- amorphous In-Zn oxide (In:Zn = 5:1), In atom (bonded to 5 O; 3.97 Å from the defect) (the higher in coupling of 2 such) at an O vacancy holding one H (charge +1; as H on metal; the missing O was bonded to 3 In and 1 Zn; nearest metals In at 1.8 Å, In at 2.0 Å, Zn at 2.2 Å, In at 2.4 Å and In at 3.4 Å): LAK on r2SCAN geometries (remark: such values missed their lab check, which had only other elements; a learned potential made the glass; includes a lasting rearrangement of the glass) quadrupole coupling constant C_Q of ¹¹⁵In 212 MHz
- amorphous indium gallium oxide with an atomic In:Ga ratio of 3:1, In atom (bonded to 6 O; to 5 O without the defect; 2.59 Å from the defect) at interstitial H (charge +1; as a hydroxyl; nearest metals In at 2.6 Å, In at 2.6 Å, In at 2.6 Å, In at 2.8 Å and In at 3.2 Å): LAK on r2SCAN geometries (remark: such values missed their lab check, which had only other elements; a learned potential made the glass; includes a lasting rearrangement of the glass) quadrupole coupling constant C_Q of ¹¹⁵In 390 MHz
- amorphous indium gallium oxide with an atomic In:Ga ratio of 2:1, In atom (bonded to 5 O and 1 H; to 7 O without the defect; 2.44 Å from the defect) at an O vacancy holding one H (charge +1; as H on metal; the missing O was bonded to 1 In and 2 Ga; nearest metals Ga at 1.9 Å, Ga at 2.5 Å, In at 2.6 Å, In at 2.9 Å and Ga at 3.6 Å): HSE06 on r2SCAN geometries (remark: such values missed their lab check, which had only other elements; a learned potential made the glass) quadrupole coupling constant C_Q of ¹¹⁵In 264 MHz
- amorphous In-Ga-Zn oxide (In:Ga:Zn = 2:1:2), In atom (bonded to 4 O; 3.36 Å from the defect) at interstitial H (charge -1; as a hydroxyl; nearest metals Zn at 2.5 Å, In at 2.8 Å, In at 3.0 Å, In at 3.1 Å and Zn at 3.2 Å): HSE06 on r2SCAN geometries (remark: such values missed their lab check, which had only other elements; a learned potential made the glass; metals trap two of the electrons, and in HSE06 such forms are almost never as stable as charge +1) quadrupole coupling constant C_Q of ¹¹⁵In 240 MHz
- amorphous InGaZnO_x (In/Ga/Zn molar ratio 4/1/1), In atom (bonded to 6 O at 2.10 to 2.48 Å), undefected host, quenched structure no. 5: r2SCAN with semicore states (remark: such values missed their lab check, which had only other elements; a learned potential made the glass; the sign means little, as η is near 1) quadrupole coupling constant C_Q of ¹¹⁵In 184 MHz
- amorphous indium zinc oxide with an atomic In:Zn ratio of 1:3, In atom (bonded to 5 O; to 6 O without the defect; 2.36 Å from the defect) at an O vacancy (charge +2; the missing O was bonded to 2 In and 2 Zn; nearest metals In at 2.4 Å, In at 2.5 Å, Zn at 2.5 Å, Zn at 2.9 Å and Zn at 2.9 Å): LAK on r2SCAN geometries (remark: such values missed their lab check, which had only other elements; a learned potential made the glass) quadrupole coupling constant C_Q of ¹¹⁵In 147 MHz
- amorphous InGaZnO_x (In/Ga/Zn molar ratio 2/1/3), In atom (with a share of the trapped electrons; neighbours O at 2.12, 2.37, 2.39, 2.40 and 2.50 Å; nearest metal Zn at 2.70 Å; 2.66 Å from the defect) at interstitial H (charge -1; as a hydroxyl; nearest metals Zn at 2.5 Å, Zn at 2.5 Å, In at 2.7 Å, Ga at 2.7 Å and Zn at 3.2 Å): r²SCAN (remark: such values missed their lab check, which had only other elements; a learned potential made the glass; it may ionize in a larger cell; metals trap two of the electrons, and in HSE06 such forms are almost never as stable as charge +1) quadrupole coupling constant C_Q of ¹¹⁵In -219 MHz, quadrupole asymmetry parameter η 0.41
- amorphous InGaZnO_x (In/Ga/Zn molar ratio 10/1/1), In atom (bonded to 6 O; 2.60 Å from the defect) at an O vacancy holding two H (charge +2; as one H on metal and a hydroxyl; the missing O was bonded to 2 In and 1 Ga; nearest metals Ga at 1.8 Å, In at 2.0 Å, In at 2.3 Å, In at 3.2 Å and In at 3.5 Å): LAK on r2SCAN geometries (remark: such values missed their lab check, which had only other elements; a learned potential made the glass) quadrupole coupling constant C_Q of ¹¹⁵In -113 MHz
- InGaZnO4 in the amorphous state, In atom (bonded to 5 O; 3.80 Å from the defect) at interstitial H (charge +1; as a hydroxyl; nearest metals Ga at 2.5 Å, Ga at 2.5 Å, In at 2.8 Å, In at 2.8 Å and Ga at 3.2 Å): HSE06 on r2SCAN geometries (remark: such values missed their lab check, which had only other elements; a learned potential made the glass; includes a lasting rearrangement of the glass; the sign means little, as η is near 1) quadrupole coupling constant C_Q of ¹¹⁵In -139 MHz
- amorphous In-Ga oxide (In:Ga = 1:1), In atom (bonded to 6 O; 2.36 Å from the defect) at an O vacancy (charge +2; the missing O was bonded to 3 In and 1 Ga; nearest metals In at 2.4 Å, In at 2.4 Å, Ga at 2.5 Å, In at 2.6 Å and Ga at 3.1 Å): HSE06 on r2SCAN geometries (remark: such values missed their lab check, which had only other elements; a learned potential made the glass; includes a lasting rearrangement of the glass; the sign means little, as η is near 1) quadrupole coupling constant C_Q of ¹¹⁵In -346 MHz
- amorphous InGaZnO_x (In/Ga/Zn molar ratio 5/1/3), In atom (bonded to 6 O at 2.09 to 2.42 Å), undefected host, quenched structure no. 5: r2SCAN with semicore states (remark: such values missed their lab check, which had only other elements; a learned potential made the glass) quadrupole coupling constant C_Q of ¹¹⁵In -240 MHz
- amorphous In-Ga-Zn oxide (In:Ga:Zn = 3:1:1), In atom (with a share of the trapped electrons; neighbours O at 2.07, 2.27, 2.30 and 2.46 Å; nearest metal Zn at 2.55 Å; 1.92 Å from the defect) at an O vacancy holding one H (charge -1; as H on metal; the missing O was bonded to 2 In and 2 Zn; nearest metals Zn at 1.7 Å, In at 1.9 Å, Zn at 2.2 Å, In at 2.4 Å and Zn at 3.3 Å): HSE06 on r2SCAN geometries (remark: such values missed their lab check, which had only other elements; a learned potential made the glass; it may ionize in a larger cell; metals trap two of the electrons, and in HSE06 such forms are almost never as stable as charge +1) quadrupole coupling constant C_Q of ¹¹⁵In -483 MHz, quadrupole asymmetry parameter η 0.45
- amorphous InGaZnO_x (In/Ga/Zn molar ratio 3/2/1), In atom (bonded to 5 O; 2.83 Å from the defect) at interstitial H (charge +1; as a hydroxyl; nearest metals Ga at 2.5 Å, In at 2.6 Å, In at 2.8 Å, In at 3.1 Å and In at 3.3 Å): r²SCAN (remark: such values missed their lab check, which had only other elements; a learned potential made the glass) quadrupole coupling constant C_Q of ¹¹⁵In 112 MHz, quadrupole asymmetry parameter η 0.79
- amorphous InGaZnO_x (In/Ga/Zn molar ratio 2/3/1), In atom (bonded to 5 O; 3.59 Å from the defect) at an O vacancy (charge 0; the missing O was bonded to 2 In and 2 Ga; nearest metals In at 1.9 Å, Ga at 1.9 Å, Ga at 2.4 Å, In at 2.4 Å and In at 3.6 Å): HSE06 on r2SCAN geometries (remark: such values missed their lab check, which had only other elements; a learned potential made the glass) quadrupole coupling constant C_Q of ¹¹⁵In 303 MHz
- amorphous In2O3, In atom (bonded to 6 O; 3.50 Å from the defect) at an O vacancy holding one H (charge -1; as H on metal; the missing O was bonded to 4 In; nearest metals In at 1.9 Å, In at 2.2 Å, In at 2.4 Å, In at 2.4 Å and In at 3.4 Å): r²SCAN (remark: such values missed their lab check, which had only other elements; a learned potential made the glass; it may ionize in a larger cell; metals trap two of the electrons, and in HSE06 such forms are almost never as stable as charge +1; includes a lasting rearrangement of the glass) quadrupole coupling constant C_Q of ¹¹⁵In -215 MHz, quadrupole asymmetry parameter η 0.09
- amorphous indium gallium oxide with an atomic In:Ga ratio of 1:2, In atom (bonded to 5 O; 3.04 Å from the defect) at interstitial H (charge -1; as a hydroxyl; nearest metals Ga at 2.4 Å, Ga at 2.6 Å, In at 2.6 Å, Ga at 2.7 Å and In at 3.0 Å): HSE06 on r2SCAN geometries (remark: such values missed their lab check, which had only other elements; a learned potential made the glass; metals trap two of the electrons, and in HSE06 such forms are almost never as stable as charge +1; the sign means little, as η is near 1) quadrupole coupling constant C_Q of ¹¹⁵In -355 MHz
- amorphous indium zinc oxide with an atomic In:Zn ratio of 2:1, In atom (bonded to 5 O; 3.12 Å from the defect) at interstitial H (charge +1; as a hydroxyl; nearest metals Zn at 2.4 Å, Zn at 2.5 Å, Zn at 2.5 Å, In at 2.8 Å and Zn at 2.9 Å): HSE06 on r2SCAN geometries (remark: such values missed their lab check, which had only other elements; a learned potential made the glass) quadrupole coupling constant C_Q of ¹¹⁵In 203 MHz
- amorphous InGaZnO_x (In/Ga/Zn molar ratio 2/1/1), In atom (bonded to 6 O; 3.20 Å from the defect) at interstitial H (charge +1; as a hydroxyl; nearest metals Ga at 2.3 Å, In at 2.6 Å, In at 2.8 Å, Ga at 3.1 Å and In at 3.2 Å): LAK on r2SCAN geometries (remark: such values missed their lab check, which had only other elements; a learned potential made the glass; includes a lasting rearrangement of the glass) quadrupole coupling constant C_Q of ¹¹⁵In -212 MHz
- amorphous InGaZnO_x (In/Ga/Zn molar ratio 5/1/6), In atom (bonded to 6 O; 3.94 Å from the defect) at an O vacancy with one H 2.0 Å away (charge -1; as H on metal; the missing O was bonded to 1 In, 1 Ga and 1 Zn; the metals nearest to the vacant site are Zn at 1.6 Å, Ga at 1.7 Å, In at 2.3 Å, Zn at 3.4 Å and In at 3.4 Å): LAK on r2SCAN geometries (remark: such values missed their lab check, which had only other elements; a learned potential made the glass; it may ionize in a larger cell; metals trap two of the electrons, and in HSE06 such forms are almost never as stable as charge +1) quadrupole coupling constant C_Q of ¹¹⁵In 128 MHz